DFT-LDA predicts that Mn2AlGa in P4/mmm, #123 (remark: doubtful: it relaxed to a cell whose proportions differ from the given one's by over 8%) has a volume of 12.2 Å^3/atom.

evGW0@r²SCAN gives BiSb3S3Te3 in Pm, #6 a theoretical band gap E_g of 0.35 eV.

rSCAN gives Ca3Al3Sn2VO14 in P321, #150 (remark: doubtful: it includes the strain energy of another functional's geometry) a heat of formation of -2.70 eV/atom.

MACE-MPA-0 (machine-learned potential) predicts that CrCo5 in Cmmm, #65 has an incompressibility of 202 GPa.

TM gives Pb2Cr3As2O2 in I-4m2, #119 (biaxial ε_∥ = -1%, (001) plane) a net magnetization of 0.39 μ_B/atom.

r2SCAN meta-GGA gives CaZrPb2O6 in P4mm, #99 (remark: doubtful) a hole effective mass (harmonic mean over directions) of 1.459 mₑ.

DFT-LDA gives Sn2Pb2GeSTe4 in Imm2, #44 a theoretical smallest direct gap of 0.741 eV.

DFT (PBEsol) predicts that CaGaSn in P63/mmc (at 2 GPa) (remark: doubtful) has a density of states within about 0.4 eV of the Fermi energy of 0.173 states/eV per atom.

r2SCAN meta-GGA predicts that LiMgCoPb in F-43m, #216 (remark: doubtful) has a highest spin magnetic moment among all atomic sites of 1.759 Bohr magnetons.

r2SCAN meta-GGA gives IrAgCoCu in P3m1, #156 a theoretical band gap E_g of 0.00 eV.

PET-OMAD-S (machine-learned potential) gives RbCdBiBr6 in P312 (remark: without LO-TO splitting) a maximum zone-center phonon frequency (no LO-TO splitting) of 159 cm-1.

DFT (PBEsol) gives Ga8Si3GeO4 in C2, #5 (biaxial ε_∥ = -1.5%, (100) plane) a volume of 16.3 Å^3/atom.

HSE06@PBE gives a sheet of tin disulfide (isotropic in-plane strain of +1%) a theoretical smallest direct gap of 2.691 eV.

r2SCAN meta-GGA predicts that Mn2GeI6 in C2/m, #12 (remark: doubtful: it includes the strain energy of another functional's geometry) has a heat of formation of -0.82 eV/atom.

PBEsol+DMFT predicts that Cr3AgO8 in C2/m has a theoretical band gap E_g of 0.65 eV.

r²SCAN+D3(BJ) gives C2H8ClNOGe in P-1 (at 1.5 GPa) a theoretical band gap E_g of 4.47 eV.

TASK predicts that MgMnSe2 in P-4m2 (+1% biaxial strain in the (001) plane) has a hole effective mass (harmonic mean over directions) of 0.515 mₑ and a highest spin magnetic moment among all atomic sites of 4.467 Bohr magnetons.

r2SCAN meta-GGA gives Mn3WO6 in R-3, #148 (under uniaxial strain of -0.5% in the [11-20] direction) (remark: not the ground state) a net magnetization of 1.50 μ_B/atom.

HSE06 hybrid DFT gives Ge4SPoTe2 in Fmm2 (+0.8% biaxial strain in the (001) plane) (remark: doubtful: the cell may not be fully relaxed) a lattice parameter c of 8.882 Å, a mass density of 5.984 g/cm3, a longest Po bond length in the first coordination shell of 3.150 Å and a strain perpendicular to the (001) plane of -0.152 %.

MACE-MPA-0 (machine-learned potential) predicts that MgBeZn2Se4 in Ama2, #40 has a G_VRH of 26.92 GPa, a VRH-averaged elastic modulus E of 70.12 GPa, a highest Γ-point phonon frequency of the simulation cell of 478.1 cm-1, an energy per atom referenced to the I-42m atomic arrangement of 6.431 meV atom⁻¹, a ν_H of 0.302 and a speed of sound (longitudinal, polycrystalline) of 4.667 km s⁻¹.

PET-OMat-S (machine-learned potential) gives InCuSnS3 in Ama2 a heat of formation of -0.36 eV/atom.

DFT-LDA predicts that Cd3SnSi2O8 in C2/m, #12 has a theoretical smallest direct gap of 1.642 eV.

DFT-LDA gives Ba2InGaO5 in Cm, #8 (biaxial ε_∥ = +1%, (001) plane) a theoretical smallest direct gap of 1.980 eV.

optB88-vdW gives Y8Te3 in R-3m, #166 (under an applied pressure of 4 GPa) a density of states within about 0.4 eV of the Fermi energy of 1.091 states/eV per atom.